DFT results

Within r2SCAN, TiNiGe (Pnma) is found to have a ΔH_f of -0.70 eV/atom.

HoIr3O6 (C2/m) (temperature: 300) was studied in HSE06, where its lattice thermal conductivity along the c axis at 300 K (BTE, HSE06) equals 9.90 W m⁻¹ K⁻¹.